- tetragonal TaNi (P4/nmm): TM (remark: doubtful: it includes the strain energy of another functional's geometry) formation enthalpy -0.23 eV atom⁻¹